DFT results

F interstitial at the (110) twin boundary in MnP-type NiSi, one segregated atom for every 0.68 nm² of boundary / RPBE (remark: not checked against measurements) / E_seg at the most stable site, relative to a bulk NiSi interstitial site (negative = bound) -0.85 eV